{"formula": "Ga3Al2Bi3Sb2", "sg": "C2", "xc": "DFT (LDA)", "enthalpy of mixing ΔH_mix from the C2 end members Ga3Al2Sb5 and Ga3Al2Bi5 [meV per atom]": 4.888}